- a-InGaO (In:Ga = 3:1), In atom (bonded to 5 O; to 6 O without the defect; 3.42 Å from the defect) at an O vacancy (charge +2; the missing O was bonded to 2 In and 1 Ga; nearest metals In at 2.3 Å, Ga at 2.3 Å, In at 2.4 Å, Ga at 3.2 Å and In at 3.4 Å): LAK on r2SCAN geometries (remark: such values missed their lab check, which had only other elements; a learned potential made the glass; includes a lasting rearrangement of the glass) quadrupole coupling C_Q of ¹¹⁵In -251 MHz
- fluorinated β-Ga2O3(010), with 11.6 F per nm², top Ga atom (originally bonded to 3 F and 2 O) carrying 2 NH2 (the surface has 2 F fewer), 1.37 nm² cell: r2SCAN+rVV10 (remark: the surface is metastable, as it has a lower form) Bader charge of the Ga atom 1.94 e, total Bader charge of the ligands -0.91 e, outward displacement of the Ga atom 0.07 Å, length of the Ga atom's shortest bond to the surface 1.86 Å, number of the Ga atom's remaining bonds to the surface 3
- pristine Cu2O (111) facet, Al atom (in CH3AlCl; bonded to C and Cl, and to 2 O of the surface) of reacted AlMe2Cl (split into CH3AlCl (on Cu and O) and CH3O (with O from the slab, with no bond to the surface)), surface concentration Γ = 0.81 nm⁻²: r2SCAN on r2SCAN+rVV10 geometries (remark: another termination may be more stable; the surface is metastable, as it has a lower form; other products may be lower) Bader charge of Al (ground state) 2.38 e, Bader charge of Al (with the core hole, counting its charge) 2.60 e, adsorbate's gain of Bader electrons with the core hole (which overstates the charge transfer) 0.31
- hydroxylated wurtzite ZnO(0001) surface with 5.6 OH per nm² in bridge sites, surface O atom (bonded to Zn, and to Hf of the adsorbate; accepting an H bond from O; 0.6 Å above the adsorbate-free surface's top heavy atom) beside intact adsorbed HfCl4, surface concentration Γ = 0.92 nm⁻²: r2SCAN ΔSCF on r2SCAN+rVV10 geometries (remark: its lab check passed, but had no case like this; the slab has an unscreened polarization field; a bond of the surface opens) final-state (screening) part of the O 1s shift (relative to the substrate's own line) 0.26 eV
- gas-phase dissociative electron attachment e⁻ + SeH(NHtBu) → Se(NHtBu)⁻ + H: CCSD(T)//ωB97X-D3(BJ) (remark: not checked against measurements) thermochemical threshold energy at 0 K 1.30 eV
- GaAs in F-43m, no. 216, P_Ga at the Ga core of the 90° Shockley partial dislocation, Burgers vector 1/6⟨112⟩, line along ⟨110⟩, glide plane (111), core structure: glide set, with the double-period reconstruction, one defect per 16.0 Å of line: r²SCAN (remark: not checked against measurements) transition level above the bulk valence band (+2/+1, in the bulk) 0.45 eV, transition level above the bulk valence band (+1/0, in the bulk) 0.73 eV
- gas-phase silyl group transfer between SnCl2 and SiH2Cl2 producing Sn(SiHCl2)Cl and HCl: ωB97X-D3(BJ) activation entropy at 298 K and 1 bar (from separated reactants, singlet path) -156.6 J/(mol K), zero-point contribution to the activation enthalpy (from separated reactants, singlet path) -7.2 kJ/mol
- Nb(110) + 19.6 F/nm² (adsorbed on the bare surface), 0.92 nm² supercell: r2SCAN+rVV10 (remark: a rebuilt layer, which a real surface needn't reach) mean Bader charge before the modification (surface Nb bonded to 3 F of the added atoms) -0.10 e, mean Bader charge after the modification (surface Nb bonded to 3 F of the added atoms) 0.72 e, mean length of the intact back bonds to Nb before the modification (surface Nb bonded to 3 F of the added atoms) 2.826 Å, mean length of the intact back bonds to Nb after the modification (surface Nb bonded to 3 F of the added atoms) 2.859 Å